First-principles data

Q: What does DFT (r2SCAN) give for CuZnGa3 (P-1)?
A: The absorption cross section per unit volume of a small sphere in water from 400 to 700 nm is 9.1 μm²/μm³ and the absorption cross section per unit volume of a small sphere in water from 700 to 1350 nm is 9.1 μm²/μm³.

Q: What does DFT (r2SCAN) give for Ti<sub>2</sub>Ir<sub>5</sub>Si (No. 55)?
A: The absorption cross section per unit volume of a small sphere in water from 400 to 700 nm is 5.9 μm²/μm³ and the absorption cross section per unit volume of a small sphere in water from 700 to 1350 nm is 2.6 μm²/μm³.